DFT results

PBEsol gives a nanosheet of TaS2 an E_vac − E_F of 5.06 eV.

PBEsol predicts that Hf2GeSiO8 (Pmmm, No. 47) has an average electron effective mass of 0.34 m_e.

r2SCAN gives Pt6GeSi2 (P-6) a mean atomic volume of 14.9 Å³/atom.

PET-OMat-S (machine-learned potential) predicts that WO3 (Pm-3m, No. 221) (-1.5% (001) biaxial strain) (remark: without LO-TO splitting) has an ω_max(Γ) of 718 cm^-1.

Measurements on Ge3N4 (P63/m) find a bulk modulus of 218 GPa (β). SevenNet-l3i5 (machine-learned potential) predicts that β-Ge3N4 (P63/m) has a bulk modulus K of 166 GPa.

r²SCAN+rVV10 gives ScNb2VB4 (P1, No. 1) (ordered P1 structure with 50% unlike-atom pairs) a mean atomic volume of 11.1 Å³/atom.

PBE gives cubic K2SnBr6 a mean atomic volume of 35.7 Å³/atom.

r2SCAN predicts that Mn3Ir2Al3 (P-6m2, No. 187) has a theoretical bandgap energy of 0.00 eV.

r2SCAN gives GeBi3InSe7 (P3m1, No. 156) (remark: doubtful) an average electron effective mass of 0.18 m_e.

PET-OMat-S+D3(BJ) (machine-learned potential) predicts that HfZrO4 (P21/m) (+1.6% biaxial strain in the (001) plane) has a mean atomic volume of 11.4 Å³/atom.

GFN1-xTB (tight binding) gives InN (P-6m2, No. 187) (remark: doubtful: the cell is unstable against strain in DFT) a VRH shear modulus G of 25.28 GPa, a Young's modulus E in the Hill approximation of 70.39 GPa and a polycrystalline Poisson's ratio ν (Hill average) of 0.392.

r2SCAN gives Sc2YInO6 (R3, No. 146) (remark: doubtful) a hole effective mass (harmonic mean over directions) of 2.924 m_e.

PBE+D3 gives Cd3Mg3SSe5 (P3m1, No. 156) a theoretical bandgap energy of 1.21 eV.

PBE predicts that MgZn4SeTe4 (Imm2, No. 44) has an average electron effective mass of 0.10 m_e.

In the lab, unstrained Si3N4 (P63/m) shows a static permittivity of 7.9 (ceramic, hot-pressed, at 10 GHz). PBEsol gives beta-Si3N4 (P63/m, No. 176) (-0.8% (0001) biaxial strain) a static dielectric constant ε_0 of 8.2.

PBEsol predicts that FeCo2Pt3Ni2 (P4mm) has a near-Fermi-level density of states (DOS, window half-width ≈ 0.2 eV) of 1.252 states/eV per atom, a spin polarisation of the electronic states near the Fermi level of -54.65 % and a largest local spin magnetic moment μ_spin of 2.707 Bohr magnetons.

PET-OMAD-S (machine-learned potential) predicts that Ga3Al3PSb5 (P3m1, No. 156) has a single-crystal elastic constant C44 of 24.35 GPa, a polycrystalline Poisson's ratio ν (Hill average) of 0.279, an empirically predicted hardness H_V of 4.105 GPa, a polycrystalline longitudinal sound velocity of 4.341 km/s, a transverse sound velocity v_t of the polycrystalline aggregate of 2.405 km/s and a Debye temperature Θ_D from the average sound velocity of 264.6 K.

PBE predicts that Ru2FeSn (Fm-3m) (remark: doubtful) has a near-Fermi-level density of states (DOS, window half-width ≈ 0.2 eV) of 0.560 states/eV per atom, an average Fermi velocity of 3.709 10⁵ m/s and a spin polarisation of the electronic states near the Fermi level of 58.35 %.

LDA predicts that rock-salt NbC (Fm-3m, No. 225) has a near-Fermi-level density of states (DOS, window half-width ≈ 0.2 eV) of 0.372 states/eV per atom and an average Fermi velocity of 7.994 10⁵ m/s.

PBEsol+D3 gives MgCd2Zn3O6 (C222, No. 21) an average electron effective mass of 0.12 m_e.

PBE predicts that YInSi2O7 (C2, No. 5) has a heat of formation of -2.75 eV atom⁻¹.

As measured, unstrained In0.5Ga0.5Sb (alloy, F-43m) has a band gap of 0.43 eV. PBE gives ordered In0.5Ga0.5Sb (P3m1, No. 156) (-1.5% uniaxial deformation along [0001]) a theoretical bandgap energy of 0.00 eV.

PBE+D3(BJ) predicts that TaWSe4 (P-6m2, No. 187) has a near-Fermi-level density of states (DOS, window half-width ≈ 0.2 eV) of 0.436 states/eV per atom.

LDA gives InBN2 (P3m1, No. 156) a near-Fermi-level density of states (DOS, window half-width ≈ 0.2 eV) of 0.601 states/eV per atom and an average Fermi velocity of 2.915 10⁵ m/s.

rSCAN gives a sheet of CrCl3 a largest local spin magnetic moment μ_spin of 2.789 Bohr magnetons.

PW91 predicts that ordered Sn0.25Ge0.125Si0.625 (Cm, No. 8) (+2% uniaxial deformation along [100]) has a mean atomic volume of 24.5 Å³/atom.

vdW-DF-C09 gives L1₀-ordered AuAg a bulk modulus K of 142 GPa.

SevenNet-0 (machine-learned potential) gives Al6AsSb5 (P3m1, No. 156) a bulk modulus K of 52 GPa.

PBE+D3(BJ) predicts that ZnPb3O4 (P4mm, No. 99) has a hole effective mass (harmonic mean over directions) of 1.932 m_e.

PET-MAD-S 1.6 (machine-learned potential) predicts that HfAgGe (I4/mmm, No. 139) has a mean atomic volume of 17.9 Å³/atom.

LAK predicts that t-PtBi2 has a near-Fermi-level density of states (DOS, window half-width ≈ 0.2 eV) of 0.443 states/eV per atom.

MACE-MPA-0 (machine-learned potential) gives K4BiAsCl12 (R-3m, No. 166) (remark: without LO-TO splitting) an ω_max(Γ) of 329 cm^-1.